First-principles data

Crystal  Symmetry  System  Functional  Remark  Result  experimental value
Zr$_{6}$Ti$_{12}$O  R-3m  -  r²SCAN  -  mean atomic volume 18.5 Å³ per atom  -
Ba2IrO6  Fm-3m  (110) surface, 5.7 Å film  SevenNet-l3i5 (machine-learned potential)  -  E$_{surf}$ 0.32 J m-2  -
Al$_{3}$InGa$_{4}$P$_{6}$Sb$_{2}$  Pm  -  PET-OMat-S (machine-learned potential)  -  heat of formation -0.35 eV per atom  -
Ba$_{2}$H$_{3}$I(11-20) slab  P-3m1  6.7 Å thin film  HSE06  -  ionization energy 4.36 eV  -
V$_{3}$WCo$_{4}$Ge$_{4}$  Pm  -  r2SCAN+rVV10  -  calculated band gap 0.00 eV  -
In$_{4}$NPAs$_{2}$  Pmm2  neutral point defect P$_\text{As}$, supercell size: 32 atoms  M11  doubtful: the run may have ended in a false, metastable or unconverged electronic or spin state  calculated ε(lowest unoccupied) − ε(highest occupied) 0.000 eV  -
GaP  R-3m  -  r²SCAN  -  calculated min. direct gap 1.576 eV  GaP (phase not stated): smallest direct gap = 2.88 eV (77 K)
AuCuSn2  R-3  (11-20) surface, 3.7 Å film  HSE06  -  work function Φ 4.45 eV  -
PdAgF$_{6}$  P-1  point defect O$_\text{F}$ (site 1 of 6), 1-in-36 replacement  HSE06  doubtful: the average over energy may be far from the value at the Fermi level itself, and can even change the other way  D(E) averaged from about 0.4 eV below to about 0.4 eV above E$_{F}$ 0.279 states/eV per atom  -
PdAgSn$_{4}$(101) slab  P4/mmm  7.6 Å thin film  r²SCAN  doubtful  D(E) averaged from about 0.2 eV below to about 0.2 eV above E$_{F}$ 0.366 states/eV per atom  -
ZrPdAs  P63/mmc  neutral Pd-on-Zr antisite (site 2 of 2), 36-atom cell, from the pure elements  rMS-RPBEl  doubtful: it includes the strain energy of another functional's geometry  energy of formation 2.45 eV  -
Ba$_{4}$Nb$_{3}$O$_{10}$  I4/mmm  -  r²SCAN  -  cell length a 4.101 Å; unit-cell parameter c 29.78 Å  -